RPBE//rev-vdW-DF2 predicts that atomic C adsorbed on Si-terminated NiSi2(111) (remark: the same calculation in rev-vdW-DF2 missed its lab check) has a ΔE_form (ref. CH₄(g) and H₂(g)) of 3.34 eV.
CCSD(T)//PBE0-D3(BJ) gives the gas-phase reaction SiH3(CH2SiMe3) → SiH2 + SiMe4 (remark: the same calculation in ωB97M-V missed its lab check) a single-step enthalpy barrier at 298 K of 289.3 kJ mol⁻¹.
r2SCAN + transition-state theory with r2SCAN vibrations gives zirconium monosilicide (No. 63) (0.2 at.% excess Zr) (remark: this method missed its lab check on diffusion in compounds; a lower path may exist) a local Arrhenius slope at 300 °C, as an activation energy, of the net-transport (not tracer) diffusivity of Si in the b direction of 4.47 eV, a log₁₀ of the b-axis Si diffusivity for net mass transport (not the tracer diffusivity) in cm²/s at 100 °C of -62.4, a log₁₀ of the b-axis Si diffusivity for net mass transport (not the tracer diffusivity) in cm²/s at 300 °C of -41.3, a log₁₀ of the b-axis Si diffusivity for net mass transport (not the tracer diffusivity) in cm²/s at 400 °C of -35.4, a pre-exponential D0 for net mass transport of Si along [010], non-tracer of 0.01 cm²/s and a b-axis diffusion activation volume of Si for net transport, not tracer diffusion of 0.78 atomic volumes.
optB88-vdW//rev-vdW-DF2 gives the reaction Rh(Me-amd)(CO)2* + O* → Rh(CO)2* + CH3NC(CH3)(O)NCH3* on Rh(111) (Me-amd: N,N'-dimethylacetamidinate) (remark: this method puts whole depositions too far uphill) a ΔE_rxn (species adsorbed separately) of 0.97 eV.